Q: What does ωB97M-V/SMD//B3LYP-D4 give for H₃PO₄-induced splitting of AlCl₂(H₂O)-NH₂ (AlN model cluster) at its Al–N bond under aqueous conditions (with 3 extra explicit water molecules and 1 M etchant, route where the new group first attaches to the metal) (remark: this method missed its lab check; includes the metal's uptake of water; the metal may hold too few waters)?
A: The Gibbs free energy of the reactant complex relative to the separated reactants at 25 °C is -26.3 kJ mol⁻¹, the Gibbs free energy of the first transition state (Al-O bond formation) relative to the separated reactants at 25 °C is 15.8 kJ mol⁻¹, the Gibbs free energy at 25 °C of intermediate Int1 (after the metal binds a new ligand other than water, before bond cleavage) referenced to the infinitely separated reactants is -1.9 kJ mol⁻¹, the ΔG‡ of TS2 (3 H transfers) measured from the separated reactants at 25 °C is 0.7 kJ mol⁻¹, the G_rel of intermediate 2 after coordination of a new non-water ligand to the metal and before bond cleavage (25 °C, reference: separated reactants) is -48.6 kJ mol⁻¹ and the Gibbs energy of the third activated complex (breaking of the Al-N bond and transfer of H) minus that of the separated reactants at 25 °C is 15.9 kJ mol⁻¹.

Q: What does ωB97M-V/C-PCM//B3LYP-D4 give for the aqueous hydrolysis of the Si-O bond of Si(NH₂)(OH)₂-OSiH₃ (SiON cluster model) assisted by NH₃ (associative pathway, 3 additional explicit waters, etchant concentration 1 mol/L) (remark: this method missed its lab check)?
A: The Gibbs free energy of the reactant complex relative to the separated reactants at 25 °C is 26.7 kJ mol⁻¹, the Gibbs free energy of the first transition state (Si-O bond formation and H transfer) relative to the separated reactants at 25 °C is 56.3 kJ mol⁻¹, the G(adduct intermediate) − G(separated reactants) at 25 °C is 26.5 kJ mol⁻¹, the free energy of the second transition state (Si–O bond breaking) relative to the isolated reactants at 25 °C is 72.4 kJ mol⁻¹ and the product-complex free energy at 25 °C, referenced to the free reactants is 31.1 kJ mol⁻¹.

Task: estimate the ωB97M-V/SMD//B3LYP-D4 result for the oxidation of GeH₂(OH)-SiH₃ (cluster model of SiGe) at the Ge-Si bond by CH₃CO₃H in the presence of HF in water (+3 explicit H2O, [preassociated etchant] = 1 M, stepwise oxidation) (remark: this method missed its lab check).
Answer: Gibbs free energy of the reactant complex relative to the separated reactants at 25 °C 18.8 kJ mol⁻¹, Gibbs free energy of the first transition state (Si-O bond formation) relative to the separated reactants at 25 °C 86.3 kJ mol⁻¹, intermediate Gibbs free energy w.r.t. reactants at infinite separation (unbroken bond, 25 °C) 62.3 kJ mol⁻¹, Gibbs energy of the second transition state relative to the separated reactants (Ge-O forms, Ge-Si breaks, O-O breaks and 3 H transfers, 25 °C) 86.4 kJ/mol and product-complex free energy at 25 °C, referenced to the free reactants -437.7 kJ mol⁻¹

Task: estimate the ωB97M-V/C-PCM//B3LYP-D4 result for the aqueous cleavage of the Ge-O bond of Ge(OH)3-OGe(OH)3 (a cluster model of GeO2) by F⁻ (2 further explicit waters, etchant at 1 mol/L, associative path) (remark: this method missed its lab check).
Answer: Gibbs free energy of the reactant complex relative to the separated reactants at 25 °C -18.5 kJ mol⁻¹, Gibbs free energy of the first transition state (Ge-F bond formation) relative to the separated reactants at 25 °C -9.9 kJ mol⁻¹, G(adduct intermediate) − G(separated reactants) at 25 °C -33.6 kJ mol⁻¹, free energy of the second transition state (Ge–O bond breaking) relative to the isolated reactants at 25 °C 24.7 kJ mol⁻¹ and product-complex free energy at 25 °C, referenced to the free reactants -31.6 kJ mol⁻¹

Task: estimate the LC-ωPBE-D3(BJ)/SMD//B3LYP-D4 result for the cleavage of the Si-N bond in Si(NHSiH₃)(OH)₂-NHSiH₃ (Si3N4 cluster model) by aqueous HF in the presence of H₃PO₄ (associative mechanism, 3 additional explicit waters, preformed etchant complex at 1 mol/L) (remark: this method missed its lab check).
Answer: Gibbs free energy of the reactant complex relative to the separated reactants at 25 °C 10.4 kJ mol⁻¹, Gibbs free energy of the first transition state (Si-F bond formation and H transfer) relative to the separated reactants at 25 °C 39.6 kJ mol⁻¹, G(adduct intermediate) − G(separated reactants) at 25 °C -8.5 kJ mol⁻¹, free energy of the second transition state (Si–N bond breaking) relative to the isolated reactants at 25 °C 4.1 kJ mol⁻¹ and product-complex free energy at 25 °C, referenced to the free reactants -50.1 kJ mol⁻¹

Q: What does LC-ωPBE-D3(BJ)/SMD//B3LYP-D4 give for the breaking of the Sc-N bond in a cluster model of ScN, Sc(OH)F(H₂O)-NHSc(OH)₂(H₂O), on reaction with OH⁻ in the aqueous phase (hydrolysis in 1 M etchant with 3 extra explicit solvent waters) (remark: this method missed its lab check; includes the metal's uptake of water; the metal may hold too few waters; forms with a further bridge, which can be much lower, were left out)?
A: The Gibbs free energy of the reactant complex relative to the separated reactants at 25 °C is -82.4 kJ mol⁻¹, the ΔG(TS) relative to separated reactants (Sc–N bond breaking, H transfer, 25 °C) is -36.3 kJ mol⁻¹ and the product-complex free energy at 25 °C, referenced to the free reactants is -139.6 kJ mol⁻¹.

Task: estimate the DLPNO-CCSD(T)/CBS//B3LYP-D4 plus ωB97M-V/SMD solvation result for aqueous F⁻-assisted H₂O₂ oxidation of the Si-Si bond of SiHF₂-SiH₃, a cluster model for silicon (+3 explicit H2O, [preassociated etchant] = 1 M, stepwise oxidation) (remark: this method missed its lab check).
Answer: Gibbs free energy of the reactant complex relative to the separated reactants at 25 °C 22.1 kJ mol⁻¹, Gibbs free energy at 25 °C of adduct intermediate Int1 referenced to the infinitely separated reactants 15.0 kJ mol⁻¹, ΔG‡ of TS2 (3 H transfers) measured from the separated reactants at 25 °C 46.4 kJ mol⁻¹, Gibbs energy ΔG of the 2nd intermediate (addition complex) relative to the infinitely separated reactants at 25 °C 9.4 kJ mol⁻¹, Gibbs energy of the third transition state relative to the separated reactants (Si-O forms, Si-Si breaks, O-O breaks and 3 H transfers, 25 °C) 35.8 kJ/mol and product-complex free energy at 25 °C, referenced to the free reactants -579.1 kJ mol⁻¹

Task: estimate the ωB97M-V/SMD//B3LYP-D4 result for the aqueous cleavage of the Si-H bond of Si(OH)-H on an edge of a ten-atom cage cut from silicon and capped with H, as on a (100) face (a cluster model of silicon) by F⁻ with NH4⁺ (associative mechanism, 3 additional explicit waters, preformed etchant complex at 1 mol/L) (remark: this method missed its lab check).
Answer: Gibbs free energy of the reactant complex relative to the separated reactants at 25 °C 16.1 kJ mol⁻¹, G(adduct intermediate) − G(separated reactants) at 25 °C 31.2 kJ mol⁻¹, ΔG(separated reactants → TS2) for Si–H bond cleavage with transfer of H at 25 °C 73.5 kJ mol⁻¹ and product-complex free energy at 25 °C, referenced to the free reactants -46.8 kJ mol⁻¹

Task: estimate the LC-ωPBE-D3(BJ)/SMD//B3LYP-D4 result for the aqueous oxidation of the Si-H bond of Si(GeH3)3-H (a cluster model of SiGe) by ClO⁻ (3 further explicit waters, etchant at 1 mol/L, multistep oxidation) (remark: this method missed its lab check).
Answer: Gibbs free energy of the reactant complex relative to the separated reactants at 25 °C 31.0 kJ mol⁻¹, Gibbs free energy of the first transition state (Si-O bond formation) relative to the separated reactants at 25 °C 56.7 kJ mol⁻¹, G(adduct intermediate) − G(separated reactants) at 25 °C 57.9 kJ mol⁻¹, ΔG‡_TS2 vs. infinitely separated reactants, H-O formation with Si-H and O-Cl scission, 25 °C 128.1 kJ mol⁻¹ and product-complex free energy at 25 °C, referenced to the free reactants -358.9 kJ mol⁻¹

Task: estimate the ωB97M-V/SMD//B3LYP-D4 result for the aqueous cleavage of the Si-N bond of Si(OH)3-NHSiH3 (a cluster model of silicon nitride) by water (helped by H2SO4) (3 further explicit waters, etchant at 1 mol/L, its parts already together, associative path) (remark: this method missed its lab check).
Answer: Gibbs free energy of the reactant complex relative to the separated reactants at 25 °C 8.6 kJ mol⁻¹

Q: What does LC-ωPBE-D3(BJ)/SMD//B3LYP-D4 give for water attack on cluster-modeled SiO₂ (Si(OH)F₂-OSiH₃) with Si-O bond rupture in aqueous solution (in water alone, 1 additional explicit solvent water, associative mechanism) (remark: this method missed its lab check)?
A: The Gibbs free energy of the reactant complex relative to the separated reactants at 25 °C is 10.3 kJ mol⁻¹, the Gibbs free energy of the first transition state (Si-O bond formation) relative to the separated reactants at 25 °C is 31.2 kJ mol⁻¹, the Gibbs free energy at 25 °C of adduct intermediate Int1 referenced to the infinitely separated reactants is 27.9 kJ mol⁻¹, the Gibbs free energy of the second transition state (H transfer) relative to the separated reactants at 25 °C is 65.5 kJ mol⁻¹, the Gibbs energy ΔG of the 2nd intermediate (addition complex) relative to the infinitely separated reactants at 25 °C is 55.7 kJ mol⁻¹ and the free energy of adduct intermediate IM3 with respect to the isolated reactants at 25 °C is 42.1 kJ mol⁻¹.

Task: estimate the ωB97M-V/SMD//B3LYP-D4 result for the aqueous cleavage of the Si-O bond of Si(OH)2F-OSi(OH)3 (a cluster model of SiO2) by F⁻ (1 further explicit water, etchant at 1 mol/L, associative path) (remark: this method missed its lab check; with so few waters the separated reactants lie too high, so the etchant seems too reactive).
Answer: Gibbs free energy of the reactant complex relative to the separated reactants at 25 °C -39.7 kJ mol⁻¹, Gibbs free energy of the first transition state (Si-F bond formation) relative to the separated reactants at 25 °C -25.0 kJ mol⁻¹, G(adduct intermediate) − G(separated reactants) at 25 °C -48.4 kJ mol⁻¹, free energy of the second transition state (Si–O bond breaking) relative to the isolated reactants at 25 °C 18.4 kJ mol⁻¹ and product-complex free energy at 25 °C, referenced to the free reactants -42.6 kJ mol⁻¹

Q: What does LC-ωPBE-D3(BJ)/SMD//B3LYP-D4 give for the aqueous cleavage of the Al-N bond of Al(NH2)2(NH3)-NHAl(NH2)2(NH3) (a cluster model of AlN) by F⁻ (3 further explicit waters, etchant at 1 mol/L, a path on which the metal first binds the new group) (remark: this method missed its lab check; includes the metal's uptake of water; the metal may hold too few waters; forms with a further bridge, which can be much lower, were left out)?
A: The Gibbs free energy of the reactant complex relative to the separated reactants at 25 °C is -121.4 kJ mol⁻¹, the Gibbs free energy of the first transition state (Al-F bond formation) relative to the separated reactants at 25 °C is -58.4 kJ mol⁻¹, the Gibbs free energy at 25 °C of intermediate Int1 (after the metal binds a new ligand other than water, before bond cleavage) referenced to the infinitely separated reactants is -115.8 kJ mol⁻¹, the Gibbs free energy of the second transition state (H transfer) relative to the separated reactants at 25 °C is -80.6 kJ mol⁻¹, the G_rel of intermediate 2 after coordination of a new non-water ligand to the metal and before bond cleavage (25 °C, reference: separated reactants) is -98.8 kJ mol⁻¹ and the free energy of the third transition state (Al-N bond breaking) with respect to the isolated reactants at 25 °C is -72.0 kJ mol⁻¹.

Task: estimate the DLPNO-CCSD(T)/CBS//B3LYP-D4 plus ωB97M-V/SMD solvation result for the aqueous cleavage of the Si-N bond of Si(NH2)3-NH2 (a cluster model of silicon nitride) by water (4 further explicit waters, in pure water, associative path) (remark: this method missed its lab check).
Answer: Gibbs free energy of the reactant complex relative to the separated reactants at 25 °C 14.2 kJ mol⁻¹, Gibbs free energy of the first transition state (Si-O bond formation) relative to the separated reactants at 25 °C 84.6 kJ mol⁻¹, Gibbs free energy at 25 °C of adduct intermediate Int1 referenced to the infinitely separated reactants -5.3 kJ mol⁻¹, Gibbs energy ΔG of the 2nd intermediate (addition complex) relative to the infinitely separated reactants at 25 °C -4.0 kJ mol⁻¹, free energy of the second transition state (Si–N bond breaking) relative to the isolated reactants at 25 °C 0.5 kJ mol⁻¹ and product-complex free energy at 25 °C, referenced to the free reactants -68.9 kJ mol⁻¹

Task: estimate the PBE0-D3(BJ)/SMD//B3LYP-D4 result for Si-Si bond cleavage in Si(OH)₃-SiF₃ (a cluster model of silicon) by OH⁻ in aqueous solution (associative pathway, 3 additional explicit waters, etchant concentration 1 mol/L) (remark: this method missed its lab check).
Answer: Gibbs free energy of the reactant complex relative to the separated reactants at 25 °C -36.7 kJ mol⁻¹, ΔG‡(TS1) relative to separated reactants (Si–O formation + 2 H transfers, 25 °C) 22.0 kJ mol⁻¹, Gibbs free energy at 25 °C of adduct intermediate Int1 referenced to the infinitely separated reactants -25.4 kJ mol⁻¹, free energy of the second transition state (Si–Si bond breaking) with respect to the isolated reactants at 25 °C -9.1 kJ mol⁻¹, G(INT2) − G(separated reactants) at 25 °C (bond broken, new group on the center) -59.3 kJ mol⁻¹ and INT3 free energy at 25 °C referenced to infinitely separated reactants (after bond scission, with a new group on the reaction center) -1.3 kJ mol⁻¹

Q: What does r2SCAN-D4/SMD//B3LYP-D4 give for the aqueous cleavage of the Si-O bond of Si(CH3)2-O in the ring Si(CH3)2O(SiH2O)2 (a cluster model of a low-k organosilicate) by HF2⁻ (3 further explicit waters, etchant at 1 mol/L, associative path) (remark: this method missed its lab check)?
A: The Gibbs free energy of the reactant complex relative to the separated reactants at 25 °C is 27.3 kJ mol⁻¹, the Gibbs free energy of the first transition state (Si-F bond formation) relative to the separated reactants at 25 °C is 87.7 kJ mol⁻¹, the G(adduct intermediate) − G(separated reactants) at 25 °C is 61.3 kJ mol⁻¹, the G_rel of transition state 2 (H transfer and Si–O bond rupture, 25 °C, zero at the isolated reactants) is 64.9 kJ mol⁻¹ and the product-complex free energy at 25 °C, referenced to the free reactants is 7.7 kJ mol⁻¹.

Q: What does ωB97M-V/C-PCM//B3LYP-D4 give for the aqueous cleavage of the Si-O bond of Si(NH2)(OH)2-OSiH3 (a cluster model of silicon oxynitride) by two HF (3 further explicit waters, etchant at 1 mol/L, its parts already together, associative path) (remark: this method missed its lab check)?
A: The Gibbs free energy of the reactant complex relative to the separated reactants at 25 °C is -5.5 kJ mol⁻¹, the ΔG‡(TS1) relative to separated reactants (Si–F formation + 2 H transfers, 25 °C) is 16.2 kJ mol⁻¹, the Gibbs free energy at 25 °C of adduct intermediate Int1 referenced to the infinitely separated reactants is -38.1 kJ mol⁻¹, the relative free energy ΔG of transition state 2 (Si–F bond making accompanied by 3 H transfers) at 25 °C with the separated reactants taken as zero is 9.9 kJ mol⁻¹, the Gibbs energy ΔG of the 2nd intermediate (addition complex) relative to the infinitely separated reactants at 25 °C is -42.3 kJ mol⁻¹ and the G_rel of the 3rd TS (3 H transfers, T = 25 °C, separated reactants as reference) is -18.1 kJ mol⁻¹.

Task: estimate the PBE0-D3(BJ)/SMD//B3LYP-D4 result for the oxidative attack of H₂SO₅ on the Ge–Si bond of the GeH(SiH₃)₂–SiH₃ cluster model of SiGe in water (1 mol dm⁻³ preassociated etchant, 3 further water molecules treated explicitly, oxidation in one elementary step) (remark: this method missed its lab check).
Answer: Gibbs free energy of the reactant complex relative to the separated reactants at 25 °C 37.9 kJ mol⁻¹, transition-state Gibbs free energy relative to separated reactants, Ge-O and Si-O formation, Ge-Si and O-O cleavage and H transfer at 25 °C 106.8 kJ mol⁻¹ and product-complex free energy at 25 °C, referenced to the free reactants -392.5 kJ mol⁻¹

Task: estimate the PBE0-D3(BJ)/SMD//B3LYP-D4 result for water attack on cluster-modeled ScN (ScF₂(H₂O)-NHSc(OH)₂(H₂O)) with Sc-N bond rupture in aqueous solution (microsolvated by 3 additional waters, hydrolysis in pure water) (remark: this method missed its lab check; includes the metal's uptake of water; the metal may hold too few waters; forms with a further bridge, which can be much lower, were left out).
Answer: Gibbs free energy of the reactant complex relative to the separated reactants at 25 °C -64.5 kJ mol⁻¹, ΔG(TS) relative to separated reactants (Sc–N bond breaking, H transfer, 25 °C) -17.7 kJ mol⁻¹ and product-complex free energy at 25 °C, referenced to the free reactants -128.4 kJ mol⁻¹

Q: What does ωB97M-V/C-PCM//B3LYP-D4 give for Hf–O bond cleavage of the Hf(OH)₃–OTi(OH)₃ cluster (a doped/mixed HfO₂ model) by HF plus H₃O⁺ in water (3 additional explicit water molecules, 1 M preassociated etchant, incoming ligand binds to the metal first) (remark: this method missed its lab check; includes the metal's uptake of water; the metal may hold too few waters; forms with a further bridge, which can be much lower, were left out)?
A: The Gibbs free energy of the reactant complex relative to the separated reactants at 25 °C is -134.5 kJ mol⁻¹, the Gibbs free energy of the first transition state (Hf-F bond formation) relative to the separated reactants at 25 °C is -102.8 kJ mol⁻¹, the Gibbs free energy at 25 °C of intermediate Int1 (after the metal binds a new ligand other than water, before bond cleavage) referenced to the infinitely separated reactants is -194.6 kJ mol⁻¹, the G_rel of intermediate 2 after coordination of a new non-water ligand to the metal and before bond cleavage (25 °C, reference: separated reactants) is -170.2 kJ mol⁻¹ and the free energy of the third transition state (Hf-O bond breaking) with respect to the isolated reactants at 25 °C is -113.1 kJ mol⁻¹.

Q: What does DLPNO-CCSD(T)/CBS//B3LYP-D4 plus ωB97M-V/SMD solvation give for the breaking of the Al-N bond in a cluster model of AlN, Al(OH)₂(H₂O)-NH₂, on reaction with OH⁻ in the aqueous phase (hydrolysis in 1 M etchant with 3 extra explicit solvent waters) (remark: this method missed its lab check; includes the metal's uptake of water; the metal may hold too few waters)?
A: The Gibbs free energy of the reactant complex relative to the separated reactants at 25 °C is -15.2 kJ mol⁻¹, the relative Gibbs free energy of the Al–N cleavage TS at 25 °C (separated reactants = 0) is -13.7 kJ mol⁻¹ and the product-complex free energy at 25 °C, referenced to the free reactants is -28.9 kJ mol⁻¹.

Q: What does PBE0-D3(BJ)/SMD//B3LYP-D4 give for Si(GeH₃)₃–OH + H₃O⁺(aq) (Si–O acid hydrolysis, SiGe cluster model) (associative pathway, 3 additional explicit waters, etchant concentration 1 mol/L) (remark: this method missed its lab check; probably too high, as the hydronium must stay beside the bond)?
A: The Gibbs free energy of the reactant complex relative to the separated reactants at 25 °C is 24.3 kJ mol⁻¹, the G(adduct intermediate) − G(separated reactants) at 25 °C is 67.4 kJ mol⁻¹ and the product-complex free energy at 25 °C, referenced to the free reactants is 20.4 kJ mol⁻¹.

Q: What does ωB97M-V/SMD//B3LYP-D4 give for Si(SiH₃)₃-Br + OH⁻ (Si-Br cleavage in water, cluster model of halogen-etched Si) (no-adduct direct mechanism, +1 explicit H2O, 1 M etchant) (remark: this method missed its lab check; with so few waters the separated reactants lie too high, so the etchant seems too reactive)?
A: The Gibbs free energy of the reactant complex relative to the separated reactants at 25 °C is 28.7 kJ mol⁻¹ and the product-complex free energy at 25 °C, referenced to the free reactants is -116.5 kJ mol⁻¹.

Task: estimate the ωB97M-V/C-PCM//B3LYP-D4 result for the Si-Si bond of SiH(OH)-Si on an edge of an H-terminated ten-atom silicon cluster (a (100) surface model), oxidized by peroxyacetic acid in the presence of HF in water (+3 explicit H2O, [preassociated etchant] = 1 M, stepwise oxidation) (remark: this method missed its lab check).
Answer: Gibbs free energy of the reactant complex relative to the separated reactants at 25 °C 29.6 kJ mol⁻¹, Gibbs free energy of the first transition state (Si-O bond formation and H transfer) relative to the separated reactants at 25 °C 81.9 kJ mol⁻¹, G(adduct intermediate) − G(separated reactants) at 25 °C 75.3 kJ mol⁻¹, Gibbs free energy of TS2 (Si–O bond formation, Si–Si and O–O bond cleavage) relative to the separated reactants at 25 °C 86.2 kJ mol⁻¹ and product-complex free energy at 25 °C, referenced to the free reactants -478.2 kJ mol⁻¹

Task: estimate the ωB97M-V/C-PCM//B3LYP-D4 result for Si(OSiH₃)₃-OSiH₃ + NH₄⁺/F⁻ (aqueous Si–O cleavage, SiO₂ cluster model) (associative mechanism, 3 additional explicit waters, preformed etchant complex at 1 mol/L) (remark: this method missed its lab check).
Answer: Gibbs free energy of the reactant complex relative to the separated reactants at 25 °C 44.4 kJ mol⁻¹, Gibbs free energy of the first transition state (Si-F bond formation) relative to the separated reactants at 25 °C 47.8 kJ mol⁻¹, G(adduct intermediate) − G(separated reactants) at 25 °C 33.9 kJ mol⁻¹, free energy of the second transition state (Si–O bond breaking) relative to the isolated reactants at 25 °C 83.5 kJ mol⁻¹ and product-complex free energy at 25 °C, referenced to the free reactants 42.9 kJ mol⁻¹

Q: What does PBE0-D3(BJ)/SMD//B3LYP-D4 give for the aqueous-phase reaction in which peroxyacetic acid oxidizes the Si–H bond of the silicon model cluster SiH(SiH₃)(OH)–H (explicit solvation by 3 extra waters, 1 molar etchant, oxidation in more than one elementary step) (remark: this method missed its lab check)?
A: The Gibbs free energy of the reactant complex relative to the separated reactants at 25 °C is 14.6 kJ mol⁻¹, the Gibbs free energy at 25 °C of adduct intermediate Int1 referenced to the infinitely separated reactants is 68.8 kJ mol⁻¹, the ΔG‡ of TS2 (2 H transfers) measured from the separated reactants at 25 °C is 70.4 kJ mol⁻¹, the Gibbs energy ΔG of the 2nd intermediate (addition complex) relative to the infinitely separated reactants at 25 °C is 33.0 kJ mol⁻¹, the Gibbs energy of the third transition state relative to the separated reactants (H-O forms, Si-H breaks, O-O breaks and 3 H transfers, 25 °C) is 81.3 kJ/mol and the product-complex free energy at 25 °C, referenced to the free reactants is -425.9 kJ mol⁻¹.

Task: estimate the LC-ωPBE-D3(BJ)/SMD//B3LYP-D4 result for Si-Si bond oxidation by H₂O₂ in water (silicon cluster model Si(OH)₃-Si(SiH₃)₃) (explicit solvation by 3 extra waters, 1 molar etchant, oxidation in more than one elementary step) (remark: this method missed its lab check).
Answer: Gibbs free energy of the reactant complex relative to the separated reactants at 25 °C 17.8 kJ mol⁻¹, G(adduct intermediate) − G(separated reactants) at 25 °C 82.0 kJ mol⁻¹, free energy of the second transition state (formation of the Si-O bond, cleavage of the Si-Si and O-O bonds and 2 hydrogen transfers) with respect to the isolated reactants at 25 °C 114.2 kJ mol⁻¹ and product-complex free energy at 25 °C, referenced to the free reactants -490.6 kJ mol⁻¹

Q: What does ωB97M-V/SMD//B3LYP-D4 give for the aqueous cleavage of the Si-C bond of Si(OH)F2-CH3 (a cluster model of a low-k organosilicate) by water (helped by ethylenediamine) (3 further explicit waters, etchant at 1 mol/L, associative path) (remark: this method missed its lab check)?
A: The Gibbs free energy of the reactant complex relative to the separated reactants at 25 °C is -1.4 kJ mol⁻¹, the ΔG‡(TS1) relative to separated reactants (Si–O formation + 2 H transfers, 25 °C) is 36.1 kJ mol⁻¹, the G(adduct intermediate) − G(separated reactants) at 25 °C is -3.5 kJ mol⁻¹, the G_rel(TS2) at 25 °C (Si–C bond rupture and H transfer, separated reactants = 0) is 139.9 kJ mol⁻¹ and the product-complex free energy at 25 °C, referenced to the free reactants is -84.9 kJ mol⁻¹.

Q: What does ωB97M-V/C-PCM//B3LYP-D4 give for the aqueous cleavage of the Si-O bond of SiF3-OAl(OH)3⁻ (a cluster model of a silicate of Al) by F⁻ (associative pathway, 3 additional explicit waters, etchant concentration 1 mol/L) (remark: this method missed its lab check; continuum solvation is poor at so high a charge; includes the metal's uptake of water; the metal may hold too few waters; forms with a further bridge, which can be much lower, were left out)?
A: The Gibbs free energy of the reactant complex relative to the separated reactants at 25 °C is 33.2 kJ mol⁻¹, the Gibbs free energy at 25 °C of adduct intermediate Int1 referenced to the infinitely separated reactants is -5.5 kJ mol⁻¹, the relative free energy of TS2 at 25 °C (Si-O bond formation, separated reactants taken as zero) is 27.4 kJ mol⁻¹, the Gibbs energy ΔG of the 2nd intermediate (addition complex) relative to the infinitely separated reactants at 25 °C is 19.8 kJ mol⁻¹, the G_rel of the 3rd TS (2 H transfers, T = 25 °C, separated reactants as reference) is 44.9 kJ mol⁻¹ and the free energy of adduct intermediate IM3 with respect to the isolated reactants at 25 °C is 6.4 kJ mol⁻¹.

Q: What does ωB97M-V/SMD//B3LYP-D4 give for the aqueous cleavage of the Ti-N bond of Ti(OOH)(OH)2-NHTi(OH)3 (a cluster model of titanium nitride in peroxide) by HCl (3 further explicit waters, etchant at 1 mol/L, its parts already together, a path on which the metal first binds the new group) (remark: this method missed its lab check; includes the metal's uptake of water; the metal may hold too few waters; forms with a further bridge, which can be much lower, were left out)?
A: The Gibbs free energy of the reactant complex relative to the separated reactants at 25 °C is -64.0 kJ mol⁻¹, the Gibbs free energy of the first transition state (Ti-Cl bond formation) relative to the separated reactants at 25 °C is -31.1 kJ mol⁻¹, the G(intermediate) − G(separated reactants) at 25 °C (bond intact, new non-aqua ligand on the metal) is -38.3 kJ mol⁻¹ and the product-complex free energy at 25 °C, referenced to the free reactants is -120.2 kJ mol⁻¹.

Q: What does LC-ωPBE-D3(BJ)/SMD//B3LYP-D4 give for the aqueous cleavage of the Al-N bond of Al(OH)2(H2O)-NH2 (a cluster model of AlN) by acid hydrolysis with H3O⁺ (3 further explicit waters, etchant at 1 mol/L, hydrolysis) (remark: this method missed its lab check; includes the metal's uptake of water; the metal may hold too few waters)?
A: The Gibbs free energy of the reactant complex relative to the separated reactants at 25 °C is -3.2 kJ mol⁻¹, the ΔG(TS) relative to separated reactants (Al–N bond breaking, H transfer, 25 °C) is 37.6 kJ mol⁻¹ and the product-complex free energy at 25 °C, referenced to the free reactants is -21.5 kJ mol⁻¹.

Task: estimate the r2SCAN-D4/SMD//B3LYP-D4 result for the aqueous cleavage of the B-O bond of B(OH)2-OSi(OH)3 (a cluster model of borosilicate glass) by HF2⁻ (2 further explicit waters, etchant at 1 mol/L, associative path) (remark: this method missed its lab check).
Answer: Gibbs free energy of the reactant complex relative to the separated reactants at 25 °C -5.1 kJ mol⁻¹, Gibbs free energy of the first transition state (B-F bond formation) relative to the separated reactants at 25 °C 32.1 kJ mol⁻¹, G(adduct intermediate) − G(separated reactants) at 25 °C -1.2 kJ mol⁻¹, G_rel of transition state 2 (H transfer and B–O bond rupture, 25 °C, zero at the isolated reactants) 28.5 kJ mol⁻¹ and product-complex free energy at 25 °C, referenced to the free reactants -20.2 kJ mol⁻¹